Computed values

Si-I, interstitial Nb, charge +2, spin 3/2, about Td symmetry, nucleus: Si with 4 Si at 2.34 to 2.36 Å, 4.83 Å from the atom with the most spin, mean of 4 alike / DD-PBE0 on HSE06 geometries (remark: sensitive to the k-mesh) / Voronoi spin population of the atom: 0.032 electrons